Formula & Symmetry & Case & Functional & Remark & Result & experimental value \\
\hline
Al$_{2}$NP & P-4m2, #115 & point defect C$_{N}$, substitution level 1/8 & r²SCAN & - & ΔE$_{sub}$ 2.83 eV & - \\
BaSr$_{2}$O$_{3}$ & Immm, #71 & - & HISS & - & theoretical minimum direct band gap 4.610 eV & - \\
La$_{4}$GeSb & - & film with its surfaces parallel to the (001) planes, with a thickness of about 9 Å, orientation given in the ordered crystal's own axes & GGA-PBEsol & - & work function 3.55 eV & - \\
BaZn$_{2}$ & Imma, #74 & (110)-oriented surface, t$_{film}$ = 6.3 Å & HSE & doubtful: it includes the strain energy of another functional's geometry & surface formation energy 0.59 J/m^2 & - \\
Ba4AuPSeS & Pm & - & r²SCAN & - & electron effective mass 1.10 m0 & - \\
BeCdSe$_{2}$ & Pmc2$_{1}$, #26 & (010)-oriented surface, t$_{film}$ = 7.0 Å & r2SCAN+D3(BJ) & - & ionization potential (IP) 5.75 eV & - \\
MnFe3Ni & I4mm & - & MEAM (force field) & - & volume per atom 11.8 Å3/atom & - \\
Sc$_{2}$ZrAlC & P4/mmm, #123 & - & LDA & - & average DOS within approximately ±0.4 eV of the Fermi level 0.413 states/eV per atom & - \\
Mg$_{2}$Zn$_{6}$S$_{7}$Se & Cm, #8 & neutral point defect Vac$_{Mg}$ (site 2 of 2), 32-atom cell, chemical potentials of the pure elements & GGA-PBEsol & - & defect formation enthalpy ΔH$_{f}$ 5.45 eV & - \\
PdNiF$_{6}$ & R-3, #148 & - & r2SCAN+rVV10 & - & net magnetic moment μ 0.25 μB per atom & saturation moment per atom 0.177 μB (LiSbF6 type, 4.2 K, magnetization vs 1/H) \\
Mg$_{3}$TiRh$_{4}$ & P4/mmm, #123 & neutral point defect Vac$_{Mg}$ (site 1 of 3), 32-atom cell, chemical potentials of the pure elements & r²SCAN & - & defect formation enthalpy ΔH$_{f}$ 3.60 eV & - \\
ScHfAu$_{4}$ & P4/mmm, #123 & (110)-oriented surface, t$_{film}$ = 7.5 Å & HSE & doubtful: it includes the strain energy of another functional's geometry & surface formation energy 1.34 J/m^2 & - \\
La2Ag4AlCdIn2 & P4mm & - & MACE-MPA-0 (machine-learned potential) & - & Debye temperature from elastic constants 131.4 K & - \\
In$_{2}$Ga$_{2}$AlN$_{5}$ & Cm, #8 & point defect As$_{N}$ (next to 2 Ga and 2 In), substitution level 1/25 & PET-OMat-S (machine-learned potential) & - & ΔE$_{sub}$ 2.41 eV & - \\
U2Rh2In & P4/mbm & Pt substituting for Rh, 25% Pt & GGA-PBEsol & - & unit-cell parameter a 7.600 Å; c lattice constant 3.483 Å; mean dopant–neighbour distance over the 9 closest atoms 2.906 Å; volume change per atom 1.690 % & - \\
Ta$_{5}$Sn & - & film with its surfaces parallel to the (010) planes, around 14 Å thick, {110} surface in the parent cubic setting & GGA-PBEsol & - & work function 5.05 eV & - \\